Computed values

Formula; Symmetry; System; Functional; Remark; Result
L10 NiFe(1 1 0) surface; #123; 10.5 Å film; PBEsol; doubtful; degree of spin polarisation around EF -60.18 %
Fe6Co2PtNi3; #38; -; PBEsol; doubtful; degree of spin polarisation around EF -20.93 %
PrAu2Al2(1 0 0) surface; #129; 4.4 Å film; PBEsol; -; "degree of spin polarisation around EF 65.83 %; largest local spin magnetic moment μ_spin 2.176 μB"
InTiAs2; #156; -; PBE; doubtful; degree of spin polarisation around EF 50.41 %